Calculated properties

SrAl (Cmcm)
functional: r²SCAN+SOC
density of states within about 0.4 eV of the Fermi level: 0.702 states/eV per atom

Rb2CdNiF6 (Fm-3m)
functional: r2SCAN
remark: not the ground state
Poisson's ratio (Hill average): 0.301
longitudinal speed of sound in a polycrystal: 4.958 km/s
transverse speed of sound in a polycrystal: 2.647 km/s
elastic Debye temperature: 355.7 K

ZnSnBi2 (I-42d), (110)-oriented surface, 9.1 Å thick film
functional: SG4
remark: doubtful: it includes the strain energy of another functional's geometry
surface energy: 0.39 J/m2

KCuTe (P63/mmc), (11-20) surface, 8.8 Å film
functional: r2SCAN
computed smallest direct gap: 2.002 eV

VNiGe (Pnma), (110) surface, 7.7 Å film
functional: HSE06
work function: 4.25 eV

HgZn3SSe3 (Cm), (010)-oriented surface, 8.0 Å thick film
functional: PBEsol
surface energy: 0.34 J/m2

MgSc2Sn (P4/mmm), neutral interstitial B atom (B_i), supercell size: 32 atoms
functional: r2SCAN
largest shift of a host atom: 0.135 Å

MgCdZn2Te4 (P3m1), Se substituting for Te (next to 4 Zn), 1 in 16
functional: PET-OMat-S (machine-learned potential)
substitution energy: -0.20 eV

CeSn3S8 (Pm-3m)
functional: PBEsol
formation energy: -0.38 eV/atom

HfMoO4 (I41/amd)
functional: HISS
computed band gap: 4.22 eV

Cu2Al2SeTe3 (Cm)
functional: sX-LDA
computed band gap: 0.97 eV

ZrAg2 (I4/mmm)
functional: WC
computed band gap: 0.00 eV

HfZrTiS6 (Cm)
functional: r²SCAN+D3(BJ)
hole mass (harmonic mean over directions): 0.715 m_e

Pb5SnS5Se (Pm), neutral Se-on-S antisite (Se_S) (site 5 of 5), supercell size: 24 atoms
functional: GW (G0W0 from r²SCAN)
computed widest gap near the Fermi level: 0.238 eV
computed gap between filled and empty levels: 0.238 eV

CsLaSTe (R3m), substitutional Lu impurity at the La site (Lu_La), 1-in-13 replacement
functional: HSE06
substitution energy: 0.72 eV

Mn7InN2 (P4/mmm)
functional: OFR2
density of states within about 0.4 eV of the Fermi level: 0.668 states/eV per atom
spin polarisation near the Fermi level: -20.06 %
largest spin moment on one atom: 3.624 μB

LaRhAsO (P4/nmm), (100) surface, 8.2 Å film
functional: HSE06
remark: doubtful
computed band gap: 0.36 eV

HfZr2STe5 (Cm), sheet, 1 layer
functional: optB88-vdW
density of states within about 0.2 eV of the Fermi level: 0.231 states/eV per atom

YMnGe (Pnma), Mo substituting for Mn, 1 in 8
functional: LDA
remark: doubtful: it includes the strain energy of another functional's geometry
substitution energy: 0.21 eV

PbZnS2 (P3m1), substitutional Se impurity at the S site (Se_S) (site 4 of 4), 1-in-16 replacement
functional: LDA
remark: doubtful: it includes the strain energy of another functional's geometry
substitution energy: 0.09 eV

Zr4Sn2CN (P-3m1)
functional: PET-OMAD-S (machine-learned potential)
lowest optical phonon at the zone centre (negative if imaginary): 63.04 cm⁻¹

Hg2Zn3Se4Te (Cm), substitutional Al impurity at the Hg site (Al_Hg) (site 2 of 2), 1-in-6 replacement
functional: HSE06
remark: doubtful: it includes the strain energy of another functional's geometry
substitution energy: -0.75 eV

Zr3TiS8 (R-3m), 2D form, N = 2 layers
functional: r²SCAN+D3(BJ)
cleavage energy: 0.34 J/m2

HgSb2 (I41/amd), (110)-oriented surface, 8.2 Å thick film
functional: r²SCAN+SOC
ionization potential: 4.44 eV

Mn2Pd3Au6 (C2/m)
functional: PET-OMat-S (machine-learned potential)
bulk modulus: 132 GPa

Fe2CoSn3 (Cmmm), Pd substituting for Co, 1 in 6
functional: PBEsol
density of states within about 0.4 eV of the Fermi level: 0.849 states/eV per atom
spin polarisation near the Fermi level: -39.20 %
net spin moment of the cell: 14.65 μB
largest spin moment on one atom: 1.529 μB

BaCuPS4 (I-4), (100)-oriented surface, 16.9 Å thick film
functional: SCAN+rVV10
electron affinity: 2.68 eV

ZrW2MoSe5S3 (Pm)
functional: GAM
remark: doubtful
extinction coefficient at 589 nm: 0.738

CaMgSbI (R-3m), sheet, 2 layers
functional: PBEsol+D3
hole mass (harmonic mean over directions): 0.301 m_e

SrBeAsH (P4/nmm), neutral As-on-Be antisite (As_Be), supercell size: 32 atoms
functional: r2SCAN
remark: doubtful
net spin moment of the cell: 0.258 μB
largest spin moment on one atom: 0.053 μB

BaO2F (R3m)
functional: BEEF-vdW
density of states within about 0.4 eV of the Fermi level: 0.866 states/eV per atom

PbCdZn6Se8 (P-42m), neutral Zn-site vacancy (V_Zn) (site 2 of 3), supercell size: 32 atoms
functional: r2SCAN
computed widest gap near the Fermi level: 0.917 eV
computed gap between filled and empty levels: 0.000 eV